We ran DFT-HSE06 on a complex of Ge incorporated on the Si sublattice and a Si monovacancy in 4H-SiC (on the hexagonal site of Si and the hexagonal site of Si, net spin 2 μB at charge 0 and 3 μB at charge -1, in a metastable form at charge 0) (remark: the same atoms are lower as another defect; may be a broken-symmetry spin state; the pair isn't bound at some charges; such values missed their lab check) and found that its emission width at 0 K (electron capture at charge 0) is 0.32 eV and its emission width at 0 K (hole capture at charge -1) is 0.32 eV.

When a complex of Fe incorporated on the Ga sublattice and a Ga monovacancy in alpha-GaN (net spin 2 μB at charge 0 and 3 μB at charge -1) is calculated with DFT-r2SCAN (remark: the spin is unsure; may be a broken-symmetry spin state; such values missed their lab check), the emission width at 0 K (electron capture at charge 0) is 0.31 eV and the emission width at 0 K (hole capture at charge -1) is 0.33 eV.

When a complex of a Ge substitutional and a Cl interstitial defect in c-Si (net spin 0 μB at charge +1 and 1 μB at charge 0) is calculated with DFT-r2SCAN (remark: the pair isn't bound at some charges; depends on the cell's size; such values missed their lab check), the emission width at 0 K (hole capture at charge 0) is 0.06 eV.